Computed values

Crystal; Space group; System; Functional; Result; lab value
PtC2N2H8Cl2; P-1; -; r2SCAN+rVV10; "average Bader volume of N 11.1 Å3; average Bader volume of H 4.5 Å3; average Bader volume of Pt 19.1 Å3; average Bader volume of C 8.0 Å3; average Bader volume of Cl 27.9 Å3"; -
CeZnAsN; R-3m; -; r2SCAN with spin–orbit coupling; "hole-band spin splitting 0.00 meV; spin-splitting coefficient αVB 0.00 eV Å; magnitude of the conduction-band spin splitting 0.00 meV; conduction-band spin-splitting constant α 0.00 eV Å"; -
Na2AgMnBr6; P1; -; HSE06; "largest unsigned sphere-projected magnetic moment among manganese sites 4.34 Bohr magnetons; largest unsigned sphere-projected magnetic moment among silver sites 0.19 Bohr magnetons"; -
Sr3RuN3; Cmcm; -; r²SCAN; "NN Ru–N separation 1.86 Å; NN Sr–N separation 2.51 Å"; -
Hf4PS5; C2/m; -; r²SCAN; "hafnium 5d occupation number per atom 2.9; phosphorus 3p occupation number per atom 3.8; occupied P 3p band center relative to the Fermi level -4.91 eV; sulfur 3p occupation number per atom 4.6; occupied S 3p band center relative to the Fermi level -4.15 eV"; -
Sr2Ag2Au; C2/m; -; r²SCAN; "wavelength of the dip in R(λ) 610 nm; reflectivity at the dip 54 %"; -
Ca2MgH6; P-3m1; -; r²SCAN; "NN Mg–H separation 1.91 Å; NN Ca–H separation 2.36 Å"; -
zinc-blende BP; F-43m; -; r²SCAN; "elastic stiffness constant C11 361 GPa; elastic stiffness constant C12 73.5 GPa; elastic stiffness constant C44 197 GPa"; C11 = 315 GPa (cubic, single crystal, 298 K), C12 = 100 GPa (zincblende, 298 K, Brillouin scattering), C44 = 160 GPa (zincblende, 298 K, Brillouin scattering)
MnTi2O5; Cmcm; -; HSE06; calculated Eg 2.83 eV; -
VW4Mo2; P-1; -; r²SCAN; (ρλ)_max (worst transport axis) 10.3 ×10⁻¹⁶ Ω m²; -
La3Cu2Sn2; Immm; 119Sn Mössbauer spectrum; r²SCAN; "Sn isomer shift δ (vs. CaSnO3 or SnO2) 1.80 mm/s; QS(Sn) 0.42 mm/s; Vzz at the Sn nucleus -4.85 ×10²¹ V/m²; η of the EFG at Sn 0.47"; -
Bi2CuSbS5; Cmc21; -; r2SCAN shifted to the HSE06 gap with spin–orbit coupling; "calculated E_onset − Eg 0.15 eV; direct absorption edge (α = 10 μm⁻¹) 1.67 eV; α_dir(589 nm) 29 per μm; theoretical maximum power conversion efficiency of a 0.5 μm thick solar cell from direct absorption 25.6 %"; -